When a cobalt-for-silicon substitution in 4H-CSi (site 2b, first coordination shell 4 × C, average site–C distance 1.89 Å) is calculated with r²SCAN, the shortest Co–C separation, defect charge +1 is 1.88 Å, the Co off-site displacement, q = +1 is 0.02 Å, the shortest Co–C separation, defect charge 0 is 1.91 Å, the Co off-site displacement, q = 0 is 0.03 Å, the shortest Co–C separation, defect charge -2 is 2.00 Å and the Co off-site displacement, q = -2 is 0.01 Å.
We ran PBEsol on migration of the Te_Ge–V_Ge pair in diamond-cubic Ge (path: the lowest for long-range travel, charge -2) and found that its migration energy is 1.02 eV.
When CHCHCHCHCHC* on Si-terminated t-MoSi2(112) is calculated with rev-vdW-DF2 (remark: this method missed its lab check), the energy of formation from CH4(g) and H2(g) is 6.42 eV.
We ran optB88-vdW//r2SCAN+rVV10 on the reaction MoO2Br2 → MoO2Br* + Br* at a full inhibitor layer of bis(dimethylamino)dimethylsilane (bound by SiMe2(NMe2)2 → SiC6H17N2* + ½ H2; 2.0 per nm²) on bare molybdenum(110) (in-plane cell area 1.54 nm²) (remark: not checked against measurements; from a constrained structure, not a true saddle; the inhibitors move aside, over an unknown barrier; the top may be a constrained point on the way into the layer) and found that its apparent activation energy relative to the separated reactants is -1.21 eV.
When the reaction Si-N + NH3 → Si-NH2 + H-N of one molecule with one Si-N bond in Si52N56H16 supercell representing Si-rich amorphous SiN:H with 13 at% H (one representative bond, length 1.71 Å, reacting Si center with 1 H and 3 N neighbors, departing N with 3 Si at 115° and 118° relative to the bond) is calculated with r2SCAN+rVV10 (remark: barely checked against measurements; the glass is a bond-switching model; other bonds change too; probably about 0.2 eV too low, to judge by coupled cluster on molecules; includes the molecule's move from another atom, where it may react more easily; the attacked bond doesn't fully break), the energy barrier relative to the most stable pre-reaction complex at the bond is 2.37 eV.
We ran r2SCAN+rVV10 on the reaction Si-O + HF → Si-F + H-O of one molecule with one Si-O bond in glassy Zn2SiO4 (one site chosen for a low-lying TS, bond length 1.6 Å, attacked Si neighbors: 4 O, leaving O neighbors: 1 Si + 1 Zn, Si–O–Zn angle: 109°) (remark: barely checked against measurements; a learned potential made the glass; other bonds change too; probably about 0.2 eV too low, to judge by coupled cluster on molecules; the search is unsure in glasses with a metal; the molecule is no longer intact at the start; a higher saddle may lie on the way) and found that its energy barrier relative to the most stable pre-reaction complex at the bond is 0.63 eV.
We ran LAK on r2SCAN geometries on a Ga atom (bonded to 5 O; 3.12 Å from the defect) at an O vacancy holding one H (charge +1; as H on metal; the missing O was bonded to 3 Ga; nearest metals Ga at 1.8 Å, Ga at 2.0 Å, Ga at 2.0 Å, Zn at 3.2 Å and Ga at 3.4 Å) in amorphous Ga-Zn oxide (Ga:Zn = 5:1) (remark: such values missed their lab check; a learned potential made the glass; includes a lasting rearrangement of the glass) and found that its ⁷¹Ga quadrupole coupling C_Q (eQV_zz/h) is 7.5 MHz.
When a titanium-for-gallium substitution in GaInO4Zn (No. 10) (Ga and Zn ordered in rows, charge +1, atom: Ga with 4 O at 1.87 to 1.88 Å, 3.2 Å from the defect) is calculated with r²SCAN, the net Bader charge on Ga in the ground state is 1.91 e and the Ga Bader charge variation ΔQ with respect to the perfect lattice is -0.02 e.